Computed values

Q: What does PBEsol give for Zr2MoMg in P4/mmm?
A: The intrinsic resistivity at 300 K is 36.5 μΩ·cm.

Task: estimate the PET-OMat-S (machine-learned potential) result for LuSc$_2$S$_3$ in P$\bar{3}$m1, trigonal.
Answer: shear modulus (VRH average) 38.00 GPa, Hill-averaged Young's modulus 101.1 GPa, elastic constant C$_{11}$ 148.6 GPa, elastic constant C$_{12}$ 61.08 GPa, elastic constant C$_{13}$ 87.09 GPa and elastic constant C$_{33}$ 123.5 GPa

Q: What does PBEsol give for TaNb$_3$TiN$_5$ in P3m1, trigonal?
A: The mean density of states in a window of roughly ±0.2 eV centred on E$_F$ is 0.305 states/eV per atom, the shear modulus (VRH average) is 212.6 GPa, the Hill-averaged Young's modulus is 524.4 GPa, the elastic constant C$_{11}$ is 590.6 GPa, the elastic constant C$_{12}$ is 213.4 GPa and the elastic constant C$_{13}$ is 136.1 GPa.

Task: estimate the GAM result for ZnCrF$_6$ in R$\bar{3}$, rhombohedral (+2.4% strain applied along the [0001] axis).
Answer: volume per atom 13.0 Å3/atom

Q: What does optB88-vdW give for CaC$_2$-III in C2/m, monoclinic?
A: The lowest Γ-point phonon frequency excluding acoustic modes (imaginary reported as negative) is 88.08 cm-1.

Q: What does PET-OMAD-S (machine-learned potential) give for Ag2CdGeTe2Se2 in C2 (-0.75% biaxial strain in the (100) plane)?
A: The volume per atom is 28.2 Å3/atom.

Q: What does HSE06 give for Ta$_2$O$_5$ in Pmmn, orthorhombic (under 10 GPa pressure)?
A: The length of lattice vector a is 3.783 Å, the unit cell dimension b is 12.85 Å, the c is 3.812 Å, the mass per unit volume is 7.923 g/cm^3, the average nearest-neighbor distance is 1.906 Å and the min. Ta–1NN distance is 1.875 Å.
Experiment gives Ta2O5 (phase not stated) at ambient pressure a density of 8.2 g/cm³ (given as specific gravity).

Q: What does HSE06 give for Hf$_2$NiS$_4$ in Cm, monoclinic?
A: The mass per unit volume is 6.767 g/cm^3, the average nearest-neighbor distance is 2.354 Å, the length of lattice vector a is 13.22 Å, the unit cell dimension b is 3.660 Å, the c is 6.254 Å and the β angle of the conventional unit cell is 118.1 deg.